RPBE//rev-vdW-DF2 run on atomic Mo adsorbed on Mo(111) (remark: the same calculation in rev-vdW-DF2 missed its lab check) finished: formation energy with respect to Mo(s) = 0.17 eV
RPBE run on surface vacancy in fcc Rh(311), in a larger supercell of 165 lattice sites, no surface reconstruction (remark: not checked against measurements) finished: energy of formation, E_f, measured from the bulk = 0.42 eV
r2SCAN run on nitrogen-on-oxygen substitutional defect in InGaZnO4 (amorphous, low density, 5.24 g/cm³), where the host O had bonds of 1.87 Å to Ga and 2.11 and 2.15 Å to In, Fermi level at the bottom of the conduction band, with respect to 1/2 N2 and 1/2 O2 (remark: a learned potential made the glass; not checked against measurements, and a related check on crystals missed; one site in one model) finished: formation energy in charge state +1 = 5.51 eV, formation energy in charge state -1 = 3.60 eV
rev-vdW-DF2 run on Al(acac) adsorbed on Ru(10-15), acac: acetylacetonate (remark: this method missed its lab check) finished: energy of formation from Al(s), CH4(g), H2O(g) and H2(g) = 0.63 eV
rev-vdW-DF2 run on CH2C(O)O* on Ir(211) (remark: this method missed its lab check) finished: energy of formation from CH4(g), H2O(g) and H2(g) = 1.74 eV